Task: estimate the HSE06 result for the trigonal trimagnesium dibismuthide(11-20) surface (9.4 Å thick film).
Answer: ionisation energy 4.32 eV

Task: estimate the PBE+D3(BJ) result for a two-dimensional crystal of monoclinic PdTa2S2Se4 [Cm] (1-layer).
Answer: cleavage energy E_cl 0.53 J/m2

Task: estimate the LDA result for orthorhombic Li2AgAu5 [C222].
Answer: ΔH_f -0.35 eV/atom

Q: What does PBEsol give for HgZnSeTe [R3m] (remark: doubtful)?
A: The stiffness matrix element C44 is 16.36 GPa, the ν_VRH is 0.338, the polycrystalline longitudinal sound velocity is 3.298 km/s, the polycrystalline shear wave velocity is 1.630 km/s and the Debye temperature derived from elastic moduli is 178.9 K.